Computed values

orthorhombic In₄Te₃(100) deposited on hexagonal MgTe(101̄0); r²SCAN+rVV10 with HSE06 band edges; ΔE_v (film relative to the substrate): 1.31 eV; ΔE_c (film relative to the substrate): -1.34 eV
monoclinic Al₂O₃(100) deposited on orthorhombic KCuO₂(010); r²SCAN+rVV10 with HSE06 band edges; ΔE_v (film relative to the substrate): -3.04 eV; ΔE_c (film relative to the substrate): 0.651 eV
rhombohedral Ca₂AsI(101̄4) deposited on X₁-La₂SiO₅(010); r²SCAN+rVV10 with HSE06 band edges; ΔE_v (film relative to the substrate): 3.00 eV; ΔE_c (film relative to the substrate): -1.14 eV
rhombohedral Bi₂Se₃(0001) deposited on hexagonal CdSe(101̄0); r²SCAN+rVV10 with HSE06 band edges; ΔE_v (film relative to the substrate): -0.167 eV; ΔE_c (film relative to the substrate): -1.40 eV
tetragonal ZnSnP₂(110) deposited on cubic BaSnO₃(110); r²SCAN+rVV10 with HSE06 band edges; ΔE_v (film relative to the substrate): 2.59 eV; ΔE_c (film relative to the substrate): 1.72 eV
tetragonal InGaSb₂(100) [zincblende (110)] deposited on tetragonal CuInS₂(110); r²SCAN+rVV10 with HSE06 band edges; ΔE_v (film relative to the substrate): 1.02 eV; ΔE_c (film relative to the substrate): -0.0597 eV
tetragonal Sr₄P₂O(001) deposited on anti-Ruddlesden-Popper Ca₄P₂O(001); r²SCAN+rVV10 with HSE06 band edges; ΔE_v (film relative to the substrate): -0.0920 eV; ΔE_c (film relative to the substrate): -0.223 eV
P63/mmc LaSeF(10-14) on Fm-3m CaSe(100), fit 2; r²SCAN+rVV10 with HSE06 band edges; ΔE_v (film relative to the substrate): -0.572 eV; ΔE_c (film relative to the substrate): -0.970 eV
rock-salt LiI(100) deposited on cubic Si(100); r²SCAN+rVV10 with HSE06 band edges; ΔE_v (film relative to the substrate): -2.10 eV; ΔE_c (film relative to the substrate): 1.75 eV
cubic InSb(110) deposited on tetragonal HfO₂(101); r²SCAN+rVV10 with HSE06 band edges; ΔE_v (film relative to the substrate): 3.77 eV; ΔE_c (film relative to the substrate): -2.44 eV
P42/mnm GeO2(110) on Pnma YCuS2(100); r²SCAN+rVV10 with HSE06 band edges; ΔE_v (film relative to the substrate): -2.41 eV; ΔE_c (film relative to the substrate): -1.31 eV
hexagonal Na₃As(101̄0) deposited on tetragonal Zr₃GeO₈(103); r²SCAN+rVV10 with HSE06 band edges; ΔE_v (film relative to the substrate): 3.43 eV; ΔE_c (film relative to the substrate): -1.57 eV
tetragonal LaOBr(001) deposited on cuprite Cu₂O(110); r²SCAN+rVV10 with HSE06 band edges; ΔE_v (film relative to the substrate): -3.65 eV; ΔE_c (film relative to the substrate): -0.582 eV
orthorhombic InVO₄(011) deposited on cuprite Cu₂O(111); r²SCAN+rVV10 with HSE06 band edges; ΔE_v (film relative to the substrate): -2.74 eV; ΔE_c (film relative to the substrate): -0.0392 eV
rhombohedral Sb₂Te₃(0001) deposited on rhombohedral RbErO₂(0001), coincidence cell 2; r²SCAN+rVV10 with HSE06 band edges (remark: 4f levels left out); ΔE_v (film relative to the substrate): 0.511 eV; ΔE_c (film relative to the substrate): -4.37 eV
P41212 TeO2(110) on Pmn21 Ag3AsS4(010); r²SCAN+rVV10 with HSE06 band edges; ΔE_v (film relative to the substrate): -0.906 eV; ΔE_c (film relative to the substrate): 1.63 eV
Fm-3m LaN(100) on P-43m Cu3TaSe4(100); r²SCAN+rVV10 with HSE06 band edges; ΔE_v (film relative to the substrate): 1.44 eV; ΔE_c (film relative to the substrate): -0.314 eV
R-3m CaCN2(01-12) on F-43m ZnS(100), fit 2; r²SCAN+rVV10 with HSE06 band edges; ΔE_v (film relative to the substrate): -0.379 eV; ΔE_c (film relative to the substrate): 1.07 eV
CaFe2O4-type SrY₂O₄(001) deposited on cubic SrF₂(111); r²SCAN+rVV10 with HSE06 band edges; ΔE_v (film relative to the substrate): 3.30 eV; ΔE_c (film relative to the substrate): -0.465 eV
tetragonal ZrO₂(001) deposited on monoclinic MgGeO₃(110); r²SCAN+rVV10 with HSE06 band edges; ΔE_v (film relative to the substrate): -0.562 eV; ΔE_c (film relative to the substrate): 0.545 eV
HfO₂(010) (Pbca) deposited on cubic Y₂Ti₂O₇(100); r²SCAN+rVV10 with HSE06 band edges; ΔE_v (film relative to the substrate): 0.676 eV; ΔE_c (film relative to the substrate): 2.18 eV
tetragonal BaTe₂(101) deposited on monoclinic SrSiO₃(111̄); r²SCAN+rVV10 with HSE06 band edges; ΔE_v (film relative to the substrate): 3.65 eV; ΔE_c (film relative to the substrate): -1.73 eV
tetragonal RbAgO(110) deposited on tetragonal SnO₂(101); r²SCAN+rVV10 with HSE06 band edges; ΔE_v (film relative to the substrate): 0.328 eV; ΔE_c (film relative to the substrate): 0.356 eV
Ama2 Sr2GeSe4(010) on I4/mmm Ba2ZrS4(001); r²SCAN+rVV10 with HSE06 band edges; ΔE_v (film relative to the substrate): -0.104 eV; ΔE_c (film relative to the substrate): 1.17 eV